Sc3ZnAl2 (P4/mmm), -3% biaxial strain in the (110) plane by DFT (PBEsol) → calculated electronic band gap 0.00 eV
Ti2CuAg3 (P-6m2), +1.5% biaxial strain in the (11-20) plane by HSE06 hybrid DFT → calculated electronic band gap 0.00 eV
WCu₃ (Pm3̄m), on the lattice of WRu3 by HSE06 hybrid DFT → calculated electronic band gap 0.00 eV
HgMgSe2 (Pmc21), +3.6% biaxial strain in the (001) plane by HSE06 hybrid DFT → calculated electronic band gap 1.38 eV
ZrSn3Te8 (R-3m) by HSE06+D3(BJ) → calculated electronic band gap 0.00 eV
SbAlPAs (R3m) by HSE06 hybrid DFT → calculated electronic band gap 0.00 eV
Ba2GeO4 (I4/mmm), +2% uniaxial strain along [001] by PBEsol+D3 → calculated electronic band gap 2.13 eV
CdHg₃Zn₂S₆ (P3m1) by TASK → calculated electronic band gap 1.38 eV